Computed values

According to HSE06, interstitial O next to interstitial O in hexagonal La2O3 (space group P-3m1) (charge -1, spin 1/2, about C1 symmetry, nucleus: O with 1 O at 1.44 Å and 4 La at 2.47 to 3.11 Å, part of the defect, 4.31 Å from the atom with the most spin) (remark: this charge is never the stable one) has an isotropic part of the ¹⁷O hyperfine tensor of -0.19 MHz, an anisotropic ¹⁷O hyperfine coupling constant b (A∥ = a + 2b) of 0.17 MHz, a nuclear quadrupole coupling constant of ¹⁷O of -17.9 MHz, an asymmetry parameter η of 0.05, an integrated spin magnetization in the atom's Voronoi volume of 0.000 electrons and a N_p↑ − N_p↓ in the atom's PAW sphere of 0.001 electrons.

At the PBEsol on HSE06 geometries level, the N_O–B_Mg pair in magnesium oxide (charge -1, spin 1/2, about Cs symmetry, nucleus: O with 1 B at 1.50 Å and 5 Mg at 2.10 to 2.35 Å, 1.5 Å from the atom with the most spin) (remark: this charge is never the stable one) shows an isotropic part of the ¹⁷O hyperfine tensor of -106 MHz, an anisotropic ¹⁷O hyperfine coupling constant b (A∥ = a + 2b) of -6.16 MHz, a nuclear quadrupole coupling constant of ¹⁷O of -3.85 MHz and an integrated spin magnetization in the atom's Voronoi volume of 0.051 electrons.

According to HSE06, the H_i–H_i pair in theta-alumina (charge -1, spin 1/2, about C1 symmetry, nucleus: O with 3 Al at 1.77 to 1.88 Å, 2.26 Å from the atom with the most spin) (remark: this charge is never the stable one) has an isotropic part of the ¹⁷O hyperfine tensor of -36.3 MHz, an anisotropic ¹⁷O hyperfine coupling constant b (A∥ = a + 2b) of -6.56 MHz, a nuclear quadrupole coupling constant of ¹⁷O of 2.96 MHz, an asymmetry parameter η of 0.16, an integrated spin magnetization in the atom's Voronoi volume of 0.037 electrons and a PAW-sphere s spin population of the atom of 0.004 electrons.

At the PBEsol on HSE06 geometries level, La on Hf's site next to interstitial H in HfO2 (space group Pca21) (charge +1, spin 1/2, about C1 symmetry, nucleus: O with 1 O at 2.07 Å, 2 Hf at 2.09 to 2.11 Å and 1 La at 2.30 Å, with the most spin) (remark: a lower, rearranged state exists; the electron may be partly the host's own) shows an isotropic part of the ¹⁷O hyperfine tensor of -38.2 MHz, an anisotropic ¹⁷O hyperfine coupling constant b (A∥ = a + 2b) of -68.9 MHz, a nuclear quadrupole coupling constant of ¹⁷O of -6.48 MHz and an integrated spin magnetization in the atom's Voronoi volume of 0.429 electrons.

At the PBEsol on HSE06 geometries level, the V_Y–N_O pair in cubic yttrium oxide (space group Ia-3) (charge 0, spin 1, on the Y site with 6 O at a mean 2.28 Å, about C1 symmetry, nucleus: O with 1 N at 1.26 Å and 2 Y at 2.61 to 2.63 Å, 1.26 Å from the atom with the most spin) shows an isotropic part of the ¹⁷O hyperfine tensor of -9.93 MHz, an anisotropic ¹⁷O hyperfine coupling constant b (A∥ = a + 2b) of 24.1 MHz, a nuclear quadrupole coupling constant of ¹⁷O of -7.47 MHz and an integrated spin magnetization in the atom's Voronoi volume of 0.564 electrons.

According to r2SCAN on HSE06 geometries, Ru_Ti in tetragonal strontium titanate (space group I4/mcm) (charge -1, spin 1/2, about C4h symmetry, nucleus: O with 1 Ti at 1.89 Å, 1 Ru at 2.00 Å and 3 Sr at 2.68 to 2.85 Å, 2.0 Å from the atom with the most spin, mean of 4 alike) (remark: some of the distortion may be the host's own; in a test radical the isotropic part was over 25% off the all-electron value) has an isotropic part of the ¹⁷O hyperfine tensor of -5.97 MHz and an anisotropic ¹⁷O hyperfine coupling constant b (A∥ = a + 2b) of -7.40 MHz.

At the r2SCAN on HSE06 geometries level, the Si_Hf–Si_Hf pair in zircon-type hafnium silicate (charge +2, spin 1, about C1 symmetry, nucleus: O with 1 Si at 1.59 Å and 1 Hf at 2.08 Å, 3.07 Å from the atom with the most spin) (remark: in a test radical the isotropic part was over 25% off the all-electron value) shows an isotropic part of the ¹⁷O hyperfine tensor of -14.5 MHz and an anisotropic ¹⁷O hyperfine coupling constant b (A∥ = a + 2b) of -2.50 MHz.

According to PBEsol on HSE06 geometries, the Ge_Zr–Al_Zr pair in monoclinic zirconia (space group P2_1/c) (charge 0, spin 1/2, about C1 symmetry, nucleus: O with 1 Ge at 1.80 Å and 2 Zr at 2.26 to 2.32 Å, 2.45 Å from the atom with the most spin) (remark: a lower, rearranged state exists) has an isotropic part of the ¹⁷O hyperfine tensor of -23.1 MHz, an anisotropic ¹⁷O hyperfine coupling constant b (A∥ = a + 2b) of -28.2 MHz, a nuclear quadrupole coupling constant of ¹⁷O of -5.20 MHz and an integrated spin magnetization in the atom's Voronoi volume of 0.176 electrons.

At the PBEsol on HSE06 geometries level, Ru_Ti in rutile (titanium dioxide) (charge 0, spin 1, about D2h symmetry, nucleus: O with 3 Ti at 1.91 to 1.99 Å, 5.39 Å from the atom with the most spin, mean of 4 alike) shows an isotropic part of the ¹⁷O hyperfine tensor of -0.18 MHz, an anisotropic ¹⁷O hyperfine coupling constant b (A∥ = a + 2b) of -0.33 MHz and an integrated spin magnetization in the atom's Voronoi volume of 0.005 electrons.

According to DD-PBE0 on HSE06 geometries, Rh_Ge in rutile germanium dioxide (charge 0, spin 1/2, about D2h symmetry, nucleus: O with 3 Ge at 1.87 to 1.92 Å, 3.46 Å from the atom with the most spin, mean of 4 alike) has an isotropic part of the ¹⁷O hyperfine tensor of 0.92 MHz, an anisotropic ¹⁷O hyperfine coupling constant b (A∥ = a + 2b) of 0.27 MHz, a nuclear quadrupole coupling constant of ¹⁷O of 7.96 MHz and an integrated spin magnetization in the atom's Voronoi volume of 0.001 electrons.

According to r2SCAN on HSE06 geometries, the Na_i–Sn_Si pair in alpha-quartz silica (space group P3_221) (charge 0, spin 1/2, about C1 symmetry, nucleus: O with 1 Si at 1.59 Å, 1 Sn at 2.03 Å and 1 Na at 2.19 Å, 2.03 Å from the atom with the most spin) (remark: in a test radical the isotropic part was over 25% off the all-electron value) has an isotropic part of the ¹⁷O hyperfine tensor of -22.4 MHz and an anisotropic ¹⁷O hyperfine coupling constant b (A∥ = a + 2b) of -4.37 MHz.

According to r2SCAN on HSE06 geometries, W on Hf's site next to interstitial H in HfZrO4 (space group Pc) (polar orthorhombic phase, Hf and Zr in alternate (001) planes, charge -2, spin 1/2, about C1 symmetry, nucleus: O with 1 Hf at 2.04 Å, 1 W at 2.06 Å, 1 Zr at 2.06 Å and 1 H at 2.20 Å, 2.06 Å from the atom with the most spin) (remark: in a test radical the isotropic part was over 25% off the all-electron value) has an isotropic part of the ¹⁷O hyperfine tensor of -2.27 MHz and an anisotropic ¹⁷O hyperfine coupling constant b (A∥ = a + 2b) of -5.64 MHz.

At the HSE06 level, the Si_Ga–Li_Ga pair in beta-gallium oxide (space group C2/m) (charge 0, spin 1/2, on the Ga site with 4 O at a mean 1.84 Å and the Ga site with 4 O at a mean 1.84 Å, about C1 symmetry, nucleus: O with 3 Ga at 1.85 to 1.99 Å, 2.53 Å from the atom with the most spin) shows an isotropic part of the ¹⁷O hyperfine tensor of -28.5 MHz, an anisotropic ¹⁷O hyperfine coupling constant b (A∥ = a + 2b) of -20.0 MHz, a nuclear quadrupole coupling constant of ¹⁷O of 3.87 MHz, an asymmetry parameter η of 0.01, an integrated spin magnetization in the atom's Voronoi volume of 0.112 electrons and a PAW-sphere s spin population of the atom of 0.004 electrons.

At the PBEsol on HSE06 geometries level, Cd_Sn in tetragonal rutile tin dioxide (charge -1, spin 1/2, about C2h symmetry, nucleus: O with 2 Sn at 2.01 Å and 1 Cd at 2.16 Å, 3.05 Å from the atom with the most spin, mean of 2 alike) shows an isotropic part of the ¹⁷O hyperfine tensor of -14.2 MHz, an anisotropic ¹⁷O hyperfine coupling constant b (A∥ = a + 2b) of -11.4 MHz, a nuclear quadrupole coupling constant of ¹⁷O of 6.67 MHz and an integrated spin magnetization in the atom's Voronoi volume of 0.072 electrons.

According to HSE06, the V_O–Ag_Zn pair in zinc oxide (charge 0, spin 1/2, about Cs symmetry, nucleus: O with 4 Zn at 1.93 to 1.99 Å, 3.13 Å from the atom with the most spin) (remark: this charge is never the stable one) has an isotropic part of the ¹⁷O hyperfine tensor of -15.7 MHz, an anisotropic ¹⁷O hyperfine coupling constant b (A∥ = a + 2b) of -5.62 MHz, a nuclear quadrupole coupling constant of ¹⁷O of -0.90 MHz, an asymmetry parameter η of 0.01, an integrated spin magnetization in the atom's Voronoi volume of 0.034 electrons and a PAW-sphere s spin population of the atom of 0.002 electrons.

According to r2SCAN on HSE06 geometries, Mg on Si's site next to interstitial O in 4H-SiC (space group P63mc) (4H polytype, charge -1, spin 1/2, on the quasi-cubic site of Si, about Cs symmetry, nucleus: O with 1 C at 1.35 Å, 1 Si at 1.63 Å and 1 Mg at 1.94 Å, part of the defect, 1.35 Å from the atom with the most spin) (remark: in a test radical the isotropic part was over 25% off the all-electron value) has an isotropic part of the ¹⁷O hyperfine tensor of -35.4 MHz and an anisotropic ¹⁷O hyperfine coupling constant b (A∥ = a + 2b) of -16.0 MHz.